First-principles data

## alpha-Al₂O₃ in R3̄c, no. 167, Hf substitutional on Al adjacent to a Hf substitutional on Al (Hf_Al–Hf_Al), lowest-energy structure taken separately for each charge
HSE06 results
remark: the supercell may bias an open shell's anisotropy; not checked against measurements
∂E^f/∂ε_biax, (001) plane, tensile ε > 0, q = +1, EF = VBM: -557 meV/%
formation energy change per unit tensile strain under [100] uniaxial stress, q = +1, EF at the valence band maximum: -195 meV/%

## monoclinic HfO2 in P21/c, W on Hf's site next to Y on Hf's site, in its lowest form at each charge
HSE06 results
remark: the supercell may bias an open shell's anisotropy; not checked against measurements
slope of the defect formation energy versus biaxial strain in the (001) plane (tensile positive) for charge state 0: -29 meV/%
∂E_form/∂ε for [100] uniaxial loading with free lateral relaxation, tensile strain positive, charge 0: -14 meV/%

## α-quartz SiO₂ in P3₂21, no. 154, Al substitutional on Si adjacent to Na in an interstitial position (Al_Si–Naᵢ), lowest-energy structure taken separately for each charge
r²SCAN results
remark: the supercell may bias an open shell's anisotropy; not checked against measurements
∂E^f/∂ε_biax, (001) plane, tensile ε > 0, q = +1, EF = VBM: -119 meV/%
rate of change of the formation energy with uniaxial-stress tensile strain along [100], q = +1, Fermi energy at the valence band edge, lowest value over orientations: -81 meV/%
maximum strain derivative of the defect formation energy over orientations, uniaxial tension along [100], charge state +1, Fermi level at the VBM: 5 meV/%